Computed values

- Pd2Si [P-62m], antisite disorder, long-range order parameter 0.50, where 1 is ordered and 0 random, atoms at rest, averaged over directions: PBEsol + Kubo-Greenwood (remark: not checked against measurements; part may come from the host's own distortion; the lattice partly rebuilt itself on relaxing; a cell changed shape, which a film might not allow) residual resistivity 148 μΩ cm
- W2N [I41/amd], randomly placed N vacancies, 3.1 per 100 lattice sites, or 9% of the N sites, atoms at rest, averaged over directions: r²SCAN + Kubo-Greenwood on PBEsol geometries (remark: not checked against measurements) residual resistivity 45.4 μΩ cm, residual resistivity per defect concentration 15 μΩ cm per % of sites
- HfSi [Pnma], randomly placed Hf vacancies, 6.2 per 100 lattice sites, or 12% of the Hf sites, atoms at rest, averaged over directions: r²SCAN + Kubo-Greenwood on PBEsol geometries (remark: not checked against measurements; spin-orbit coupling, which is left out, would probably raise it) residual resistivity 184 μΩ cm, residual resistivity per defect concentration 29 μΩ cm per % of sites
- cubic tantalum nitride (TaN) [Fm-3m], H randomly substituted for N, 12.0 per 100 lattice sites, or 24% of the N sites, atoms at rest, averaged over directions: LDA + Kubo-Greenwood on PBEsol geometries (remark: not checked against measurements; the perfect host distorts too; part may come from the host's own distortion) residual resistivity 132 μΩ cm, residual resistivity per defect concentration 11 μΩ cm per % of sites
- hexagonal niobium silicide (NbSi2) [P6_222], random distribution of niobium vacancies, 3.2 per 100 lattice sites, or 10% of the Nb sites, atoms at rest, averaged over directions: LDA + Kubo-Greenwood on PBEsol geometries (remark: not checked against measurements) residual resistivity 173 μΩ cm, residual resistivity per defect concentration 54 μΩ cm per % of sites
- tetragonal Os-Al compound Os2Al3 [I4/mmm], Os randomly substituted for Al, 6.0 per 100 lattice sites, or 10% of the Al sites, begun with parallel moments, atoms at rest, averaged over directions, two spin channels in parallel: LDA + Kubo-Greenwood on PBEsol geometries (remark: not checked against measurements; over 15% unsure, as the sampled cells differ; spin mixing could raise it) residual resistivity 204 μΩ cm, residual resistivity per defect concentration 34 μΩ cm per % of sites
- TiSi2 [Fddd], randomly placed Ti atoms on Si sites, 2.9 per 100 lattice sites, or 4% of the Si sites, atoms at rest, averaged over directions: r²SCAN + Kubo-Greenwood on PBEsol geometries (remark: not checked against measurements) residual resistivity 70.3 μΩ cm, residual resistivity per defect concentration 25 μΩ cm per % of sites
- cubic Rh [Fm-3m], hydrogen atoms inserted at random interstitial positions, 2.9 per 100 lattice sites, atoms at rest, averaged over directions: r²SCAN + Kubo-Greenwood on PBEsol geometries (remark: not checked against measurements; the extrapolation to zero broadening is over 20% unsure; unreliable and perhaps mostly an artifact, as the method gives even the perfect crystal a sizable resistivity) residual resistivity 0.82 μΩ cm, residual resistivity per defect concentration 0.28 μΩ cm per % of sites
- tetragonal tungsten silicide (WSi2) [I4/mmm], random distribution of tungsten vacancies, 5.8 per 100 lattice sites, or 17% of the W sites, atoms at rest, averaged over directions: LDA + Kubo-Greenwood on PBEsol geometries (remark: not checked against measurements; the cells have too few levels near the Fermi level for a sure extrapolation; the true value may be far higher, owing to localization; the host has few or slow carriers, so it may be off severalfold) residual resistivity 661 μΩ cm, residual resistivity per defect concentration 110 μΩ cm per % of sites
- Cu80Al20 as a non-crystalline solid, melt-quenched, atoms at rest: PBEsol + Kubo-Greenwood (remark: the same calculation in r2SCAN missed its lab check on glasses; one sample is partly crystalline; a learned potential made the glass) residual resistivity 36.9 μΩ cm
- cubic hafnium nitride (HfN) [Fm-3m], Cl randomly substituted for N, 12.0 per 100 lattice sites, or 24% of the N sites, atoms at rest, averaged over directions: PBEsol + Kubo-Greenwood (remark: not checked against measurements; over 15% unsure, as the sampled cells differ; the lattice partly rebuilt itself on relaxing; a cell changed shape, which a film might not allow; not fully relaxed) residual resistivity 103 μΩ cm, residual resistivity per defect concentration 8.6 μΩ cm per % of sites
- PtSi [Pnma], randomly placed Pt atoms on Si sites, 3.0 per 100 lattice sites, or 6% of the Si sites, atoms at rest, averaged over directions: r²SCAN + Kubo-Greenwood on PBEsol geometries (remark: not checked against measurements; the perfect host distorts too; part may come from the host's own distortion) residual resistivity 46.2 μΩ cm, residual resistivity per defect concentration 15 μΩ cm per % of sites
- orthorhombic nickel silicide (NiSi) [Pnma], Si randomly substituted for Ni, 3.1 per 100 lattice sites, or 6% of the Ni sites, atoms at rest, averaged over directions: LDA + Kubo-Greenwood on PBEsol geometries (remark: not checked against measurements; a cell changed shape, which a film might not allow) residual resistivity 42.5 μΩ cm, residual resistivity per defect concentration 14 μΩ cm per % of sites
- tetragonal molybdenum nitride (Mo2N) [I4_1/amd], random distribution of molybdenum vacancies, 3.1 per 100 lattice sites, or 5% of the Mo sites, atoms at rest, averaged over directions: PBEsol + Kubo-Greenwood (remark: not checked against measurements; the perfect host distorts too; even the perfect host changes shape in PBEsol, so it may not keep this structure) residual resistivity 90.4 μΩ cm, residual resistivity per defect concentration 29 μΩ cm per % of sites
- LiAl [Fd-3m], randomly placed Li atoms on Al sites, 6.2 per 100 lattice sites, or 12% of the Al sites, atoms at rest, averaged over directions: r²SCAN + Kubo-Greenwood on PBEsol geometries (remark: not checked against measurements; over 15% unsure, as the sampled cells differ) residual resistivity 78.1 μΩ cm, residual resistivity per defect concentration 12 μΩ cm per % of sites
- tetragonal Ti-Al compound TiAl [P4/mmm], random distribution of titanium vacancies, 2.9 per 100 lattice sites, or 6% of the Ti sites, atoms at rest, averaged over directions: LDA + Kubo-Greenwood on PBEsol geometries (remark: not checked against measurements) residual resistivity 45.9 μΩ cm, residual resistivity per defect concentration 16 μΩ cm per % of sites
- cubic Ru-Al compound RuAl [Pm-3m], nitrogen atoms inserted at random interstitial positions, 11.8 per 100 lattice sites, atoms at rest, averaged over directions: r²SCAN + Kubo-Greenwood on PBEsol geometries (remark: not checked against measurements) residual resistivity 91.8 μΩ cm, residual resistivity per defect concentration 7.8 μΩ cm per % of sites
- trigonal Pt-Al compound Pt2Al3 [P-3m1], Al randomly substituted for Pt, 6.0 per 100 lattice sites, or 15% of the Pt sites, atoms at rest, averaged over directions: r²SCAN + Kubo-Greenwood on PBEsol geometries (remark: not checked against measurements) residual resistivity 80.1 μΩ cm, residual resistivity per defect concentration 13 μΩ cm per % of sites
- orthorhombic yttrium silicide (YSi) [Cmcm], random distribution of yttrium vacancies, 6.2 per 100 lattice sites, or 12% of the Y sites, atoms at rest, averaged over directions: PBEsol + Kubo-Greenwood (remark: not checked against measurements) residual resistivity 160 μΩ cm, residual resistivity per defect concentration 26 μΩ cm per % of sites
- cubic Al [Fm-3m], oxygen atoms inserted at random interstitial positions, 5.8 per 100 lattice sites, atoms at rest, averaged over directions: LDA + Kubo-Greenwood on PBEsol geometries (remark: not checked against measurements) residual resistivity 16.2 μΩ cm, residual resistivity per defect concentration 2.8 μΩ cm per % of sites
- cubic Rh-Al compound RhAl [Pm-3m], carbon atoms inserted at random interstitial positions, 2.8 per 100 lattice sites, atoms at rest, averaged over directions: LDA + Kubo-Greenwood on PBEsol geometries (remark: not checked against measurements; a cell changed shape, which a film might not allow) residual resistivity 41.9 μΩ cm, residual resistivity per defect concentration 15 μΩ cm per % of sites
- Re2Al [I4/mmm], randomly placed Al vacancies, 6.2 per 100 lattice sites, or 19% of the Al sites, atoms at rest, averaged over directions: r²SCAN + Kubo-Greenwood on PBEsol geometries (remark: not checked against measurements; a cell changed shape, which a film might not allow) residual resistivity 54.6 μΩ cm, residual resistivity per defect concentration 8.8 μΩ cm per % of sites
- hexagonal Ru [P6_3/mmc], boron atoms inserted at random interstitial positions, 12.0 per 100 lattice sites, atoms at rest, averaged over directions: PBEsol + Kubo-Greenwood (remark: not checked against measurements) residual resistivity 39.0 μΩ cm, residual resistivity per defect concentration 3.3 μΩ cm per % of sites
- NiAl [Pm-3m], randomly placed Al vacancies, 6.1 per 100 lattice sites, or 12% of the Al sites, atoms at rest, averaged over directions: r²SCAN + Kubo-Greenwood on PBEsol geometries (remark: not checked against measurements) residual resistivity 23.5 μΩ cm, residual resistivity per defect concentration 3.8 μΩ cm per % of sites